Calculated properties

Crystal; Space group; System; Functional; V/N [A^3/atom]
PbTiO₂Te; I4mm; at 20 GPa; DFT-PBE; 15